Zn2HgBeTe4 (No. 160) / PBEsol / calculated density 6.300 g/cc / mean NN distance 2.579 Å / a 4.283 Å / c 42.35 Å / average nearest-neighbor distance at the 4-coordinate Te site 2.636 Å
AlY8Sb3Te4 (No. 166) / r2SCAN / calculated density 5.655 g/cc / mean NN distance 3.035 Å / a 8.738 Å / c 21.50 Å / average nearest-neighbor distance at the 6-coordinate Al site 2.961 Å
Ge2S2TeSe (No. 26) / r2SCAN+D3(BJ) / calculated density 5.025 g/cc / mean NN distance 2.490 Å / a 3.493 Å / lattice constant b 6.234 Å / c 12.62 Å / average nearest-neighbor distance at the 6-coordinate Ge site 2.545 Å
Au2CaSrSi2 (No. 164) / r2SCAN / calculated density 6.849 g/cc / mean NN distance 2.733 Å / a 4.230 Å / c 9.041 Å / average nearest-neighbor distance at the 3-coordinate Si site 2.442 Å
ZnHg2Mg2Te5 (No. 119) / PBEsol / calculated density 5.842 g/cc / mean NN distance 2.756 Å / a 4.530 Å / average nearest-neighbor distance at the 4-coordinate Mg site 2.782 Å
Pd7Fe2Mn5 (No. 123) / PBEsol (remark: not the ground state) / calculated density 9.474 g/cc / mean NN distance 2.631 Å / a 3.151 Å / c 19.98 Å / mean radius of the first coordination shell around the palladium site 2.806 Å
Pd2Ge (P4/nmm) / r2SCAN / calculated density 10.19 g/cc / mean NN distance 2.448 Å / a 3.808 Å / c 6.420 Å / shortest interatomic distance involving Pd 2.409 Å; vs measured: Pd2Ge (Fe2P type, P-62m): density = 10.69 g/cm³ (X-ray density)
Ge3Cl4Br2 (P-3m1) / r2SCAN+rVV10 / calculated density 3.618 g/cc / mean NN distance 2.708 Å / a 3.911 Å / c 18.00 Å / average nearest-neighbor distance at the 6-coordinate Ge site 2.721 Å